First-principles data

A neutral C vacancy (next to 3 Mo and 3 Ta) in Ta3MoC2 (space group P3m1) (24-atom cell, from the pure elements) was studied in DFT (r2SCAN), where its formation enthalpy equals 2.71 eV.